First-principles data

We ran PBEsol on TiTa8AlC6 (P-6m2) (+2.4% biaxial strain in the (0001) plane, other dimensions held) and found that its mean nearest-neighbour distance is 2.305 Å, its min. C–1NN distance is 2.183 Å and its largest C–ligand distance in the first coordination shell is 2.264 Å.

When AlB2As3 (P3m1) (+1.6% biaxial strain in the (0001) plane, other dimensions held) is calculated with rVV10, the mean nearest-neighbour distance is 2.235 Å, the min. Al–1NN distance is 2.545 Å and the largest Al–ligand distance in the first coordination shell is 2.697 Å.

When Hf2TiNbN4 (#47) (+2% (100) biaxial strain, out-of-plane dimension fixed) is calculated with PBEsol, the mean nearest-neighbour distance is 2.208 Å, the min. N–1NN distance is 2.174 Å and the largest N–ligand distance in the first coordination shell is 2.278 Å.

We ran PBEsol on Ta6GeSi (Pm-3) (+1% biaxial strain in the (110) plane, other dimensions held) and found that its mean nearest-neighbour distance is 2.618 Å, its min. Ge–1NN distance is 2.857 Å and its largest Ge–ligand distance in the first coordination shell is 2.876 Å.

We ran PBEsol on Lu4P2O3 (P-6m2) (on the lattice of La4P2O3) and found that its mean nearest-neighbour distance is 2.498 Å and its average distance from the Lu site to its first coordination shell is 2.485 Å.

When Hg2PBr (#156) (at the lattice parameters of Hg2AsBr) is calculated with PBE, the mean nearest-neighbour distance is 2.790 Å and the mean bond length between the P site and its 6 nearest neighbours is 2.785 Å.

When TiVGe2 (#65) (at the lattice parameters of TiNbGe2) is calculated with PBEsol, the mean nearest-neighbour distance is 2.594 Å and the mean bond length between the V site and its 12 nearest neighbours is 2.837 Å.

We ran PBE on Sb2Al2P3As (#38) (at the lattice parameters of Ga2Al2P3As) and found that its mean nearest-neighbour distance is 2.385 Å and its mean bond length between the Sb site and its 4 nearest neighbours is 2.621 Å.

We ran r2SCAN on an atomically thin sheet of In2TeSe (biaxially strained in plane by +1%) and found that its mean nearest-neighbour distance is 2.746 Å, its out-of-plane distance between the outermost atoms is 3.904 Å, its min. Te–1NN distance is 2.849 Å and its largest Te–ligand distance in the first coordination shell is 2.903 Å.

When Au2AlPbO4 (#187) (+3% (0001) biaxial strain, out-of-plane dimension fixed) is calculated with PBE, the mean nearest-neighbour distance is 2.108 Å, the min. Al–1NN distance is 2.085 Å and the largest Al–ligand distance in the first coordination shell is 2.086 Å.

We ran PBE on an atomically thin sheet of VSnSe4 (biaxially strained in plane by +0.75%) and found that its mean nearest-neighbour distance is 2.563 Å, its out-of-plane distance between the outermost atoms is 3.108 Å, its min. Se–1NN distance is 2.511 Å and its largest Se–ligand distance in the first coordination shell is 2.762 Å.

When CrN (#139) (-4.5% (001) biaxial strain, out-of-plane dimension fixed) is calculated with PBEsol, the mean nearest-neighbour distance is 1.948 Å, the min. Cr–1NN distance is 1.948 Å and the largest Cr–ligand distance in the first coordination shell is 2.029 Å.

When GaAl2P3 (#119) (at the lattice parameters of GaAl2As3) is calculated with PBEsol, the mean nearest-neighbour distance is 2.457 Å and the mean bond length between the P site and its 4 nearest neighbours is 2.458 Å.

We ran PBEsol on a sheet of CoBr2 (on the lattice of CoCl2) and found that its mean nearest-neighbour distance is 2.494 Å, its out-of-plane distance between the outermost atoms is 3.046 Å and its mean bond length between the Br site and its 3 nearest neighbours is 2.494 Å.

We ran PBE+D3(BJ) on SbB2As3 (#187) ((0001) plane strained biaxially by +2%) (remark: doubtful: the k-mesh, or the interpolation on it, may be too coarse) and found that its mean nearest-neighbour distance is 2.229 Å, its min. Sb–1NN distance is 2.632 Å and its largest Sb–ligand distance in the first coordination shell is 2.632 Å.

When stannite Cu2CdSnSe4 (-2.4% (001) biaxial strain, out-of-plane dimension fixed) is calculated with PBEsol, the mean nearest-neighbour distance is 2.407 Å, the min. Cu–1NN distance is 2.350 Å and the largest Cu–ligand distance in the first coordination shell is 2.350 Å.

When Be3MgO4 (I-42m) (-1.5% biaxial strain in the (100) plane, other dimensions held) is calculated with r2SCAN, the mean nearest-neighbour distance is 1.676 Å, the min. O–1NN distance is 1.637 Å and the largest O–ligand distance in the first coordination shell is 1.673 Å.

We ran PBE on ZrTaAl4 (#74) (at the lattice parameters of TiTaAl4) and found that its mean nearest-neighbour distance is 2.736 Å and its mean bond length between the Zr site and its 12 nearest neighbours is 2.881 Å.

We ran r2SCAN on Nb4RuAlC2 (#164) (+4.5% [0001]/[11-20] shear strain) and found that its mean nearest-neighbour distance is 2.311 Å, its min. C–1NN distance is 2.166 Å and its largest C–ligand distance in the first coordination shell is 2.197 Å.

We ran rev-vdW-DF2 on GeIn3SbSe7 (#156) (at the lattice parameters of GeBi3SbSe7) and found that its mean nearest-neighbour distance is 2.793 Å and its mean bond length between the In site and its 6 nearest neighbours is 2.867 Å.

When an atomically thin sheet of Al6Se5S (biaxially strained in plane by +2%) is calculated with PBEsol, the mean nearest-neighbour distance is 2.427 Å, the out-of-plane distance between the outermost atoms is 4.906 Å, the min. S–1NN distance is 2.347 Å and the largest S–ligand distance in the first coordination shell is 2.347 Å.

When Sr2RuSnO6 (C2/m) (+3% uniaxial strain along [001], other dimensions held) is calculated with PBE, the mean nearest-neighbour distance is 2.144 Å, the min. Sn–1NN distance is 2.091 Å and the largest Sn–ligand distance in the first coordination shell is 2.132 Å.

When W2GeSi3 (#38) (+1.6% (001) biaxial strain, out-of-plane dimension fixed) is calculated with PBEsol, the mean nearest-neighbour distance is 2.612 Å, the min. W–1NN distance is 2.629 Å and the largest W–ligand distance in the first coordination shell is 2.700 Å.

We ran PBE on CdMnTe2 (#156) (at the lattice parameters of CdZnTe2) and found that its mean nearest-neighbour distance is 2.735 Å and its mean bond length between the Mn site and its 4 nearest neighbours is 2.720 Å.